r2SCAN gives Na2Se2O7 [P-1] a Se–O nearest-neighbor distance of 1.61 Å and a Na–O nearest-neighbor distance of 2.35 Å. r2SCAN gives CaPaO2N [I4/mcm, no. 140] a hole effective mass m_h* in the (001) plane of 4.4 mₑ and a hole effective mass along the c axis of 0.38 mₑ.